Calculated properties

DFT (r2SCAN) run on H interstitial in low-density amorphous InGaZnO4 (5.53 g/cm³), -1 charge state, Zn–OH–Ga hydroxyl, d(Zn–O) = 1.94 Å, d(Ga–O) = 2.02 Å, d(H···O) = 2.25 Å to the next O (remark: a learned potential made the glass; this method's wavenumbers just missed their lab check) finished: harmonic O-H stretch wavenumber = 3763 cm-1, O-H bond length = 0.964 Å, Bader charge of H = 0.56 e
DFT (r2SCAN) run on H_i in a-Ga-Zn-O (Ga:Zn = 2:1), +1 charge state, OH with O bonded to Ga×2 (1.84/1.92 Å), d(H···O) = 1.68 Å to the next O (remark: a learned potential made the glass; this method's wavenumbers just missed their lab check) finished: harmonic O-H stretch wavenumber = 3154 cm-1, O-H bond length = 0.993 Å, Bader charge of H = 0.64 e
DFT (r2SCAN) run on H at an interstitial site in amorphous In-Ga-Zn oxide (In:Ga:Zn = 4:1:1 at. ratio), charge state +1, H forms a hydroxyl on an O with one Zn (2.02 Å) and two In neighbours (2.25, 2.40 Å), nearest other O 1.8 Å from H (remark: a learned potential made the glass; this method's wavenumbers just missed their lab check) finished: harmonic O-H stretch wavenumber = 3214 cm-1, O-H bond length = 0.992 Å, Bader charge of H = 0.61 e
DFT (r2SCAN) run on interstitial H in amorphous In-Ga-Zn oxide (In:Ga:Zn = 1:1:4), charge +1, as a hydroxyl whose O is bonded to Ga at 1.92 Å, Zn at 2.09 Å, Zn at 2.14 Å, with the next O 1.72 Å from H (remark: a learned potential made the glass; this method's wavenumbers just missed their lab check) finished: harmonic O-H stretch wavenumber = 2987 cm-1, O-H bond length = 1.004 Å, Bader charge of H = 0.63 e
DFT (r2SCAN) run on H_i in a-In-Zn-O (In:Zn = 1:1), +1 charge state, OH with O bonded to In×3 (2.07/2.30/2.47 Å), d(H···O) = 1.53 Å to the next O (remark: a learned potential made the glass; this method's wavenumbers just missed their lab check) finished: harmonic O-H stretch wavenumber = 2790 cm-1, O-H bond length = 1.010 Å, Bader charge of H = 0.63 e
DFT (r2SCAN) run on H at an interstitial site in amorphous In-Ga-Zn oxide (In:Ga:Zn = 3:2:1 at. ratio), charge state -1, H forms a hydroxyl on an O with one Zn (2.00 Å) and two In neighbours (2.26, 2.34 Å), nearest other O 1.83 Å from H (remark: a learned potential made the glass; this method's wavenumbers just missed their lab check) finished: harmonic O-H stretch wavenumber = 3443 cm-1, O-H bond length = 0.980 Å, Bader charge of H = 0.59 e
DFT (r2SCAN) run on interstitial H in amorphous In-Ga oxide (In:Ga = 2:1), charge -1, as a hydroxyl whose O is bonded to In at 2.21 Å, In at 2.27 Å, In at 2.33 Å, with the next O 2.42 Å from H (remark: a learned potential made the glass; this method's wavenumbers just missed their lab check) finished: harmonic O-H stretch wavenumber = 3624 cm-1, O-H bond length = 0.973 Å, Bader charge of H = 0.59 e
DFT (r2SCAN) run on H at an interstitial site in amorphous In-Ga-Zn oxide (In:Ga:Zn = 2:1:1 at. ratio), +1 charge state, OH with O bonded to In×3 (2.10/2.17/2.27 Å), d(H···O) = 1.78 Å to the next O (remark: a learned potential made the glass; this method's wavenumbers just missed their lab check) finished: harmonic O-H stretch wavenumber = 3107 cm-1, O-H bond length = 0.997 Å, Bader charge of H = 0.61 e